First-principles data

In the lab, LaGaO3 (Pnma) shows a band gap of 4.4 eV (orthorhombic perovskite). Calculations on orthorhombic LaGaO3 (Pnma) with LDA (remark: this method missed its lab check) yield a calculated band gap of 3.92 eV. With optB88-vdW//rev-vdW-DF2, we obtain for cyclo[C(CH)CHCHCHCHCH] adsorbed on Mo(110) (remark: the same calculation in rev-vdW-DF2 missed its lab check) a formation energy (against CH4(g) and H2(g)) of 5.00 eV. With HSE06, we obtain for interstitial Ta in monoclinic HfO2 (P21/c) (net spin 1 μB at charge +2 and 0 μB at charge +1) a mass-weighted displacement ΔQ between the charge states (+2/+1) of 2.44 amu^½ Å and a largest displacement of an atom between the charge states (+2/+1) of 0.12 Å. With harmonic transition-state theory on RPBE//rev-vdW-DF2, we obtain for the reaction Ir(CH2CHCHCH2)(Cp)* → Ir(CH2CHCCH2)(Cp)* + H* on Ir(211) (remark: the barrier may be far too high, as the path may not begin at the reactant's lowest pose) a log10 of the forward rate constant in s⁻¹ (200 °C) of 11.9, a log10 of the forward rate constant in s⁻¹ (300 °C) of 12.2, a log10 of the forward rate constant in s⁻¹ (400 °C) of 12.4, a log10 of the backward rate constant in s⁻¹ (300 °C, per site at unit coverages) of -0.6 and a log10 of the reaction probability per collision from the gas (300 °C) of 0.0. With scalar-relativistic r²SCAN, we obtain for a free pair of neutral hydrogen and sulfur atoms (lowest-energy state found, μ > 0 for S(δ+) polarity) a dipole moment (0.05 Å apart) of -0.21 D, a dipole moment (0.07 Å apart) of -0.36 D, a dipole moment (0.1 Å apart) of -0.53 D, a dipole moment (0.125 Å apart) of -0.60 D, a dipole moment (0.15 Å apart) of -0.62 D and a dipole moment (0.2 Å apart) of -0.56 D. Calculations on the dissociation of gaseous MoClBr⁺ into MoBr and Cl⁺ with ωB97M-V//ωB97X-D3(BJ) (remark: not checked against measurements) yield a dissociation energy at 0 K of 8.27 eV. Calculations on a vacancy of Hf in HfSiO4 (I41/amd) (net spin 0 μB at charge -2 and 1 μB at charge -3) with HISS (remark: a lower electronic state was found; one charge is never the lowest (negative U); such values missed their lab check) yield a relaxation energy (charge -2, from the geometry of charge -3) of 3.53 eV and a relaxation energy (charge -3, from the geometry of charge -2) of 5.37 eV. With r²SCAN+rVV10, we obtain for Al-doped monoclinic HfO2 (P21/c) with Al on 6.25% of cation sites and charge-compensating vacancies on 1.56% of O sites (in-plane lattice fixed to the polar phase's (001) plane at +2% biaxial strain, most stable orientation of this phase, one Hf30Al2O63 special quasirandom structure) a density of 9.749 g/cm³ and an effective polar phonon frequency of 343 cm-1. With HSE06 on r²SCAN geometries, we obtain for an O atom (neighbours Zn at 1.95 Å (which has 4 O), Zn at 2.01 Å (4 O), Zn at 2.08 Å (4 O), Ga at 2.10 Å (4 O); 2.51 Å from the defect) at an O vacancy (charge +1; the missing O was bonded to 2 In, 1 Ga and 1 Zn; nearest metals Ga at 1.8 Å, In at 2.3 Å, In at 2.4 Å, Zn at 2.5 Å and Ga at 3.2 Å) in a-InGaZnO (In:Ga:Zn = 2:1:3) (remark: a learned potential made the glass; it may ionize in a larger cell; this form is never the stable one in HSE06) a net s spin on the atom (in its PAW sphere) of 0.007 electrons and a net p spin on the atom (in its PAW sphere) of 0.030 electrons. Calculations on MoF2⁻ formation by electron attachment to gas-phase MoHF2 with loss of a neutral hydrogen atom with PBE0-D3(BJ)//ωB97X-D3(BJ) (remark: not checked against measurements; a ground state's spin is unsure) yield a thermochemical threshold energy at 0 K of 1.21 eV. With HSE06, we obtain for Cu substituting for Ga in GaP (remark: a further charge may be stable; this method missed its lab check) a highest stable charge of 0.00 e and a lowest stable charge of -2 e. With r²SCAN+rVV10, we obtain for a Zr atom (bonded to 4 O) of gaseous tetrakis(tert-butoxo)zirconium (Zr(OtBu)4) (isolated molecule) a shortest bond length Zr-O of 1.93 Å and a longest bond length Zr-O of 1.94 Å.